crystal; system; functional; remark; isotropic hyperfine coupling to arsenic-75 [MHz]; ⁷⁵As dipolar hyperfine coupling A_dip (A∥ = A_iso + 2A_dip) [MHz]
gallium(III) arsenide; complex of a vacant gallium site and selenium substituting for arsenic, charge -1, spin 1/2, about Cs symmetry, nucleus: As with 4 Ga at 2.45 to 2.49 Å, 4.17 Å from the atom with the most spin, mean of 2 alike; PBEsol on HSE06 geometries; "probably depends on the cell's size; the isotropic part lacks core polarization; in a test radical the isotropic part was over 25% off the all-electron value"; 15.1; 14.8